Simulation summary

Task: estimate the PBEsol on r2SCAN+rVV10 geometries result for Y dopant on the Ga sublattice at the (10-10)-plane 180° domain wall in wurtzite GaN (zigzag IDB* wall, defect charge q = 0, A_wall = 99 Å² per defect, flat-wall switching path) (remark: not checked against measurements).
Answer: energy barrier for the domain wall to step through the defect in the easier direction 3.191 eV, migration barrier for the domain-wall step through the defect, harder direction 3.403 eV, overall activation energy for the domain wall to cross the defect, easier direction 3.450 eV, highest overall energy barrier for domain-wall motion past the defect in the harder direction 3.469 eV and barrier to domain-wall motion in the defect-free reference, same wall area 3.305 eV

Q: What does r2SCAN on r2SCAN+rVV10 geometries give for a substrate-free HfO2 film 8 cation layers thick, cut parallel to the (100) plane of the tetragonal P42/nmc crystal (reference cell for hkl: 3.6 × 3.6 × 5.2 Å, adsorbate loading per face: 2 H2O per 37 Å²) (remark: the same calculation in r2SCAN+rVV10 missed its lab check; rough, as the bare film leaves this phase)?
A: The mean H2O uptake energy per molecule, relative to the adsorbate-free film (negative if downhill) is -1.389 eV.

Q: What does PBEsol on rescaled r2SCAN geometries give for a free-standing 1.55 nm diameter [100] nanowire of Ag (Fm-3m) (45 atoms per repeat) (remark: this method missed its lab check on elements' work functions)?
A: The Φ is 4.31 eV.

Task: estimate the PBE0-D3(BJ)/SMD//B3LYP-D4 result for aqueous H2O2 oxidation, with NH3 participating, of the Ge–Si bond in a cluster mimicking SiGe (GeH2(SiH3)-SiH3) (3 further explicit waters, etchant at 1 mol/L, its parts already together, an alternative to the lowest path found, multistep oxidation) (remark: this method missed its lab check; ωB97M-V's barriers for Ge and SiGe are far above those from measured etch rates).
Answer: maximum Gibbs energy rise from the reactants or any minimum to a later transition state at 25 °C 72.4 kJ/mol

Task: estimate the rev-vdW-DF2 result for CH3CH_ads on platinum (111).
Answer: Bader net charge Q_ads 0.04 e, ΔΦ (after minus before adsorption) at one adsorbate per 1.29 nm² -0.50 eV and wavenumber of the stiffest harmonic adsorbate mode 2968 cm⁻¹

Q: What does DD-r2SCAN give for a substitutional Cu impurity (CuGe) in diamond-cubic germanium (lowest-energy configuration for each charge state) (remark: the spin is unsure)?
A: The (0/-) defect level above the top of the valence band is 0.12 eV, the d(ET − EV)/dp, 0/-1 level is -5 meV/GPa and the linear pressure coefficient of E_CBM − ε(0/-1) is 53 meV/GPa.
As measured, Ge (Fd-3m) has a defect level above the valence band of 0.04 eV (for Cu, acceptor, first hole).

Q: What does HSE06-D3(BJ)//r2SCAN+rVV10 give for the reaction N-H* + GeCl4 → N-GeCl3* + HCl on amorphous Si2N2O with 1.7 NH2, 3.4 OH and 3.4 NH per nm² (1.18 nm² cell) (remark: r2SCAN+rVV10 missed its lab check on barriers; includes a surface proton's move; its edge-sharing tetrahedra may be unusually reactive; one patch of a glass that a learned potential made; the slab has a lower form)?
A: The ΔE‡ (from the adsorbed state) is 0.71 eV.

Q: What does ωB97M-V//r2SCAN+rVV10 give for HfCl4 adsorbed on Si(111), with one H on each top Si atom (coverage 0.87 per nm², intact) (remark: not checked against measurements)?
A: The energy of adsorption, negative when adsorption is favorable is -0.44 eV.